Calculated properties

Formula  Space group  System  Method  Result
cubic Ga₄AsBi₃  P4̄3m  -  r2SCAN  energy of formation -0.09 eV per atom
Ra2LaOsO6  Fm-3m  +2% biaxial strain in the (001) plane  PBEsol  net moment 0.29 μB per atom
CoPt2Cu3  Pmmm  +0.5% biaxial strain in the (001) plane  HSE06  net moment 0.44 μB per atom
monoclinic Ca₂Ag₂ZnNi₇  Pm  -  HSE06  energy of formation 0.00 eV per atom